amorphous InGaZnO4, H atom (neighbours Ga at 1.59 Å (which has 3 O), In at 2.39 Å (5 O); nearest O at 2.30 and 2.60 Å) at an O vacancy holding one H (charge -1; as H on metal; the missing O was bonded to 1 In, 2 Ga and 1 Zn; nearest metals Ga at 1.8 Å, Ga at 2.1 Å, In at 2.3 Å, Zn at 2.4 Å and In at 3.7 Å) | LAK on r2SCAN geometries (remark: such values missed their lab check, which had only other elements; a learned potential made the glass; metals trap two of the electrons, and in HSE06 such forms are almost never as stable as charge +1) | quadrupole coupling C_Q of ²H 0.072 MHz | field-gradient asymmetry η 0.06
amorphous mixed oxide of indium, gallium and zinc in the atomic proportions 2:2:1, H atom (neighbours In at 1.72 Å (which has 5 O); nearest O at 2.38 and 2.66 Å) at interstitial H (charge -1; as H on metal; nearest metals In at 1.7 Å, Ga at 2.5 Å, Ga at 2.6 Å, Ga at 3.3 Å and Ga at 3.3 Å) | LAK on r2SCAN geometries (remark: such values missed their lab check, which had only other elements; a learned potential made the glass; the structure isn't a minimum in HSE06; usually not the lowest form at this charge) | quadrupole coupling C_Q of ²H 0.060 MHz | field-gradient asymmetry η 0.25
amorphous In-Ga-Zn oxide (In:Ga:Zn = 2:1:2), H atom (of a hydroxyl; nearest O at 0.979 and 1.97 Å; its O has Zn at 1.93 Å (which has 4 O), Zn at 2.07 Å (4 O), In at 2.43 Å (5 O)) at interstitial H (charge +1; as a hydroxyl; nearest metals Zn at 2.4 Å, Zn at 2.5 Å, In at 2.8 Å, Ga at 3.0 Å and In at 3.1 Å) | r²SCAN (remark: such values missed their lab check, which had only other elements; a learned potential made the glass) | quadrupole coupling C_Q of ²H 0.256 MHz | field-gradient asymmetry η 0.07
amorphous mixed oxide of indium, gallium and zinc in the atomic proportions 3:1:1, H atom (of a hydroxyl; nearest O at 0.973 and 2.11 Å; its O has Zn at 2.01 Å (which has 4 O), In at 2.13 Å (6 O), In at 2.63 Å (5 O)) at interstitial H (charge -1; as a hydroxyl; nearest metals In at 2.5 Å, Zn at 2.7 Å, In at 2.7 Å, In at 2.8 Å and In at 3.1 Å) | HSE06 on r2SCAN geometries (remark: such values missed their lab check, which had only other elements; a learned potential made the glass; it may ionize in a larger cell; metals trap two of the electrons, and in HSE06 such forms are almost never as stable as charge +1; includes a lasting rearrangement of the glass) | quadrupole coupling C_Q of ²H 0.278 MHz | field-gradient asymmetry η 0.09
a-InGaO (In:Ga = 2:1), H atom (neighbours In at 1.76 Å (which has 5 O), In at 2.22 Å (6 O); nearest O at 2.16 and 2.41 Å) at interstitial H (charge -1; as H on metal; nearest metals In at 1.8 Å, In at 2.2 Å, Ga at 2.3 Å, In at 2.6 Å and Ga at 3.5 Å) | HSE06 on r2SCAN geometries (remark: such values missed their lab check, which had only other elements; a learned potential made the glass; usually not the lowest form at this charge) | quadrupole coupling C_Q of ²H 0.051 MHz | field-gradient asymmetry η 0.34
amorphous In-Zn oxide (In:Zn = 1:3), H atom (of a hydroxyl; nearest O at 0.989 and 2.51 Å; its O has Zn at 2.05 Å (which has 4 O), In at 2.21 Å (6 O), Zn at 2.25 Å (5 O)) at interstitial H (charge -1; as a hydroxyl; nearest metals Zn at 2.0 Å, Zn at 2.2 Å, Zn at 2.6 Å, In at 2.6 Å and Zn at 2.7 Å) | LAK on r2SCAN geometries (remark: such values missed their lab check, which had only other elements; a learned potential made the glass; it may ionize in a larger cell; metals trap two of the electrons, and in HSE06 such forms are almost never as stable as charge +1) | quadrupole coupling C_Q of ²H 0.228 MHz | field-gradient asymmetry η 0.07
glassy In2O3, H atom (of a hydroxyl; nearest O at 0.978 and 2.04 Å; its O has In at 2.16 Å (which has 5 O), In at 2.43 Å (6 O), In at 2.44 Å (6 O)) at interstitial H (charge -1; as a hydroxyl; nearest metals In at 2.7 Å, In at 2.7 Å, In at 2.8 Å, In at 3.0 Å and In at 3.1 Å) | HSE06 on r2SCAN geometries (remark: such values missed their lab check, which had only other elements; a learned potential made the glass; it may ionize in a larger cell; metals trap two of the electrons, and in HSE06 such forms are almost never as stable as charge +1) | quadrupole coupling C_Q of ²H 0.258 MHz | field-gradient asymmetry η 0.05
a-InZnO (In:Zn = 5:1), H atom (of a hydroxyl; nearest O at 0.991 and 1.77 Å; its O has In at 2.19 Å (which has 6 O), Zn at 2.24 Å (4 O), In at 2.27 Å (6 O)) at interstitial H (charge -1; as a hydroxyl; nearest metals Zn at 2.1 Å, In at 2.5 Å, In at 2.5 Å, In at 2.6 Å and In at 3.2 Å) | HSE06 on r2SCAN geometries (remark: such values missed their lab check, which had only other elements; a learned potential made the glass; it may ionize in a larger cell; metals trap two of the electrons, and in HSE06 such forms are almost never as stable as charge +1) | quadrupole coupling C_Q of ²H 0.219 MHz | field-gradient asymmetry η 0.05
a-InGaO (In:Ga = 1:1), H atom (neighbours Ga at 1.61 Å (which has 3 O), Ga at 1.97 Å (5 O); nearest O at 2.42 and 2.55 Å) at interstitial H (charge -1; as H on metal; nearest metals Ga at 1.6 Å, Ga at 2.0 Å, Ga at 2.8 Å, In at 3.2 Å and In at 3.2 Å) | HSE06 on r2SCAN geometries (remark: such values missed their lab check, which had only other elements; a learned potential made the glass; usually not the lowest form at this charge) | quadrupole coupling C_Q of ²H 0.070 MHz | field-gradient asymmetry η 0.22
amorphous mixed oxide of indium, gallium and zinc in the atomic proportions 4:2:3, H atom (of a hydroxyl; nearest O at 0.983 and 1.88 Å; its O has In at 2.14 Å (which has 6 O), In at 2.20 Å (6 O)) at interstitial H (charge -1; as a hydroxyl; nearest metals Zn at 2.5 Å, In at 2.5 Å, In at 2.5 Å, In at 2.7 Å and Zn at 2.9 Å) | HSE06 on r2SCAN geometries (remark: such values missed their lab check, which had only other elements; a learned potential made the glass; it may ionize in a larger cell; metals trap two of the electrons, and in HSE06 such forms are almost never as stable as charge +1) | quadrupole coupling C_Q of ²H 0.238 MHz | field-gradient asymmetry η 0.07
a-InGaO (In:Ga = 1:2), H atom (of a hydroxyl; nearest O at 0.973 and 2.33 Å; its O has Ga at 1.89 Å (which has 4 O), Ga at 2.00 Å (5 O)) at an O vacancy holding two H (charge +2; as one H on metal and a hydroxyl; the missing O was bonded to 4 Ga; nearest metals Ga at 1.8 Å, Ga at 2.0 Å, Ga at 2.2 Å, Ga at 2.2 Å and Ga at 3.3 Å) | r²SCAN (remark: such values missed their lab check, which had only other elements; a learned potential made the glass) | quadrupole coupling C_Q of ²H 0.273 MHz | field-gradient asymmetry η 0.12
amorphous In-Ga-Zn oxide (In:Ga:Zn = 3:1:2), H atom (neighbours Ga at 1.58 Å (which has 3 O), In at 2.24 Å (5 O); nearest O at 2.64 and 2.64 Å) at interstitial H (charge -1; as H on metal; nearest metals Ga at 1.6 Å, In at 2.2 Å, Zn at 3.2 Å, Zn at 3.3 Å and Zn at 3.3 Å) | r²SCAN (remark: such values missed their lab check, which had only other elements; a learned potential made the glass; usually not the lowest form at this charge) | quadrupole coupling C_Q of ²H 0.078 MHz | field-gradient asymmetry η 0.11
amorphous In-Ga-Zn oxide (In:Ga:Zn = 1:3:6), H atom (neighbours Ga at 1.78 Å (which has 3 O), Zn at 1.88 Å (3 O), Zn at 1.95 Å (3 O); nearest O at 2.68 and 2.73 Å) at an O vacancy holding one H (charge -1; as H on metal; the missing O was bonded to 1 Ga and 3 Zn; nearest metals Ga at 1.8 Å, Zn at 1.9 Å, Zn at 2.2 Å, Zn at 2.6 Å and Zn at 3.3 Å) | r²SCAN (remark: such values missed their lab check, which had only other elements; a learned potential made the glass; metals trap two of the electrons, and in HSE06 such forms are almost never as stable as charge +1; the sign means little, as η is near 1) | quadrupole coupling C_Q of ²H -0.028 MHz | field-gradient asymmetry η 0.92
amorphous In-Ga-Zn oxide (In:Ga:Zn = 10:1:1), H atom (of a hydroxyl; nearest O at 1.008 and 1.61 Å; its O has In at 2.08 Å (which has 5 O), In at 2.12 Å (5 O)) at interstitial H (charge -1; as a hydroxyl; nearest metals In at 2.6 Å, In at 2.6 Å, In at 2.8 Å, In at 2.9 Å and In at 3.0 Å) | LAK on r2SCAN geometries (remark: such values missed their lab check, which had only other elements; a learned potential made the glass; it may ionize in a larger cell; metals trap two of the electrons, and in HSE06 such forms are almost never as stable as charge +1; includes a lasting rearrangement of the glass) | quadrupole coupling C_Q of ²H 0.169 MHz | field-gradient asymmetry η 0.09
amorphous In-Ga-Zn oxide (In:Ga:Zn = 1:3:2), H atom (neighbours Zn at 1.78 Å (which has 4 O), In at 1.91 Å (5 O); nearest O at 2.45 and 2.58 Å) at interstitial H (charge -1; as H on metal; nearest metals Zn at 1.8 Å, In at 1.9 Å, Ga at 2.7 Å, In at 3.2 Å and Ga at 3.2 Å) | r²SCAN (remark: such values missed their lab check, which had only other elements; a learned potential made the glass; usually not the lowest form at this charge) | quadrupole coupling C_Q of ²H 0.035 MHz | field-gradient asymmetry η 0.69
amorphous In-Ga-Zn oxide (In:Ga:Zn = 2:1:1), H atom (neighbours In at 1.88 Å (which has 5 O), In at 2.07 Å (4 O), Zn at 2.20 Å (3 O); nearest O at 2.42 and 2.49 Å) at an O vacancy holding two H (charge 0; as two H on metals; the missing O was bonded to 2 In and 2 Zn; nearest metals Zn at 2.0 Å, In at 2.1 Å, In at 2.2 Å, Zn at 2.5 Å and Zn at 3.4 Å) | HSE06 on r2SCAN geometries (remark: such values missed their lab check, which had only other elements; a learned potential made the glass) | quadrupole coupling C_Q of ²H 0.051 MHz | field-gradient asymmetry η 0.20
a-GaZnO (Ga:Zn = 1:5), H atom (of a hydroxyl; nearest O at 0.980 and 2.10 Å; its O has Zn at 1.97 Å (which has 4 O), Zn at 2.05 Å (4 O), Zn at 2.06 Å (4 O)) at interstitial H (charge -1; as a hydroxyl; nearest metals Zn at 2.5 Å, Zn at 2.6 Å, Zn at 2.7 Å, Zn at 3.0 Å and Zn at 3.0 Å) | r²SCAN (remark: such values missed their lab check, which had only other elements; a learned potential made the glass; it may ionize in a larger cell; metals trap two of the electrons, and in HSE06 such forms are almost never as stable as charge +1) | quadrupole coupling C_Q of ²H 0.254 MHz | field-gradient asymmetry η 0.02
amorphous mixed oxide of indium, gallium and zinc in the atomic proportions 1:1:4, H atom (of a hydroxyl; nearest O at 0.974 and 2.06 Å; its O has Zn at 2.01 Å (which has 4 O), Zn at 2.02 Å (4 O), Zn at 2.17 Å (4 O)) at an O vacancy holding two H (charge +2; as one H on metal and a hydroxyl; the missing O was bonded to 1 Ga and 2 Zn; nearest metals Ga at 1.8 Å, Zn at 1.9 Å, Zn at 2.9 Å, Ga at 3.3 Å and Zn at 3.4 Å) | HSE06 on r2SCAN geometries (remark: such values missed their lab check, which had only other elements; a learned potential made the glass) | quadrupole coupling C_Q of ²H 0.275 MHz | field-gradient asymmetry η 0.02
amorphous mixed oxide of indium, gallium and zinc in the atomic proportions 4:1:1, H atom (neighbours In at 2.05 Å (which has 5 O), In at 2.14 Å (5 O), In at 2.22 Å (5 O); nearest O at 2.65 and 2.65 Å) at an O vacancy holding two H (charge +2; as one H on metal and a hydroxyl; the missing O was bonded to 3 In and 1 Ga; nearest metals In at 2.2 Å, In at 2.2 Å, In at 2.3 Å, Ga at 2.4 Å and In at 3.1 Å) | HSE06 on r2SCAN geometries (remark: such values missed their lab check, which had only other elements; a learned potential made the glass) | quadrupole coupling C_Q of ²H 0.024 MHz | field-gradient asymmetry η 0.75
a-InZnO (In:Zn = 1:1), H atom (neighbours Zn at 1.69 Å (which has 3 O), In at 1.98 Å (5 O); nearest O at 2.82 and 2.91 Å) at an O vacancy holding one H (charge +1; as H on metal; the missing O was bonded to 3 In and 1 Zn; nearest metals Zn at 1.9 Å, In at 2.2 Å, In at 2.6 Å, In at 2.7 Å and Zn at 2.7 Å) | HSE06 on r2SCAN geometries (remark: such values missed their lab check, which had only other elements; a learned potential made the glass) | quadrupole coupling C_Q of ²H 0.046 MHz | field-gradient asymmetry η 0.58
a-InGaO (In:Ga = 1:5), H atom (of a hydroxyl; nearest O at 0.978 and 1.73 Å; its O has Ga at 1.94 Å (which has 5 O), Ga at 2.16 Å (5 O)) at interstitial H (charge -1; as a hydroxyl; nearest metals Ga at 2.6 Å, Ga at 2.6 Å, Ga at 2.7 Å, Ga at 2.8 Å and Ga at 2.8 Å) | HSE06 on r2SCAN geometries (remark: such values missed their lab check, which had only other elements; a learned potential made the glass; metals trap two of the electrons, and in HSE06 such forms are almost never as stable as charge +1; includes a lasting rearrangement of the glass) | quadrupole coupling C_Q of ²H 0.246 MHz | field-gradient asymmetry η 0.02
amorphous mixed oxide of indium, gallium and zinc in the atomic proportions 2:1:3, H atom (of a hydroxyl; nearest O at 1.051 and 1.40 Å; its O has In at 2.17 Å (which has 6 O), In at 2.28 Å (6 O), In at 2.46 Å (4 O)) at interstitial H (charge -1; as a hydroxyl; nearest metals Zn at 2.4 Å, Zn at 2.5 Å, In at 2.6 Å, In at 2.6 Å and In at 2.7 Å) | LAK on r2SCAN geometries (remark: such values missed their lab check, which had only other elements; a learned potential made the glass; metals trap two of the electrons, and in HSE06 such forms are almost never as stable as charge +1; includes a lasting rearrangement of the glass) | quadrupole coupling C_Q of ²H 0.097 MHz | field-gradient asymmetry η 0.07
a-GaZnO (Ga:Zn = 1:2), H atom (neighbours Zn at 1.71 Å (which has 3 O), Zn at 1.72 Å (2 O); nearest O at 2.68 and 2.86 Å) at an O vacancy holding two H (charge 0; as two H on metals; the missing O was bonded to 1 Ga and 3 Zn; nearest metals Zn at 1.6 Å, Ga at 1.9 Å, Zn at 1.9 Å, Zn at 3.0 Å and Zn at 3.2 Å) | HSE06 on r2SCAN geometries (remark: such values missed their lab check, which had only other elements; a learned potential made the glass) | quadrupole coupling C_Q of ²H 0.044 MHz | field-gradient asymmetry η 0.77
a-InGaO (In:Ga = 3:1), H atom (of a hydroxyl; nearest O at 0.972 and 2.32 Å; its O has In at 2.13 Å (which has 6 O), Ga at 2.20 Å (5 O), In at 2.25 Å (5 O)) at interstitial H (charge +1; as a hydroxyl; nearest metals In at 2.8 Å, Ga at 2.9 Å, In at 2.9 Å, In at 3.1 Å and In at 3.1 Å) | r²SCAN (remark: such values missed their lab check, which had only other elements; a learned potential made the glass; includes a lasting rearrangement of the glass) | quadrupole coupling C_Q of ²H 0.279 MHz | field-gradient asymmetry η 0.01
glassy Ga2O3, H atom (neighbours Ga at 1.54 Å (which has 3 O); nearest O at 2.81 and 2.85 Å) at an O vacancy holding one H (charge +1; as H on metal; the missing O was bonded to 3 Ga; nearest metals Ga at 1.7 Å, Ga at 2.5 Å, Ga at 2.6 Å, Ga at 3.6 Å and Ga at 3.6 Å) | r²SCAN (remark: such values missed their lab check, which had only other elements; a learned potential made the glass; includes a lasting rearrangement of the glass) | quadrupole coupling C_Q of ²H 0.079 MHz | field-gradient asymmetry η 0.03
a-GaZnO (Ga:Zn = 5:1), H atom (neighbours Ga at 1.59 Å (which has 4 O), Ga at 2.15 Å (3 O); nearest O at 2.46 and 2.61 Å) at an O vacancy holding one H (charge -1; as H on metal; the missing O was bonded to 3 Ga; nearest metals Ga at 1.5 Å, Ga at 1.7 Å, Ga at 1.9 Å, Ga at 3.3 Å and Ga at 3.5 Å) | HSE06 on r2SCAN geometries (remark: such values missed their lab check, which had only other elements; a learned potential made the glass; metals trap two of the electrons, and in HSE06 such forms are almost never as stable as charge +1) | quadrupole coupling C_Q of ²H 0.067 MHz | field-gradient asymmetry η 0.15
amorphous mixed oxide of indium, gallium and zinc in the atomic proportions 5:1:3, H atom (of a hydroxyl; nearest O at 0.969 and 2.27 Å; its O has Zn at 2.03 Å (which has 4 O), In at 2.36 Å (6 O), In at 2.39 Å (6 O)) at interstitial H (charge +1; as a hydroxyl; nearest metals Zn at 2.4 Å, In at 2.7 Å, Ga at 2.8 Å, In at 2.8 Å and Zn at 3.0 Å) | r²SCAN (remark: such values missed their lab check, which had only other elements; a learned potential made the glass) | quadrupole coupling C_Q of ²H 0.295 MHz | field-gradient asymmetry η 0.05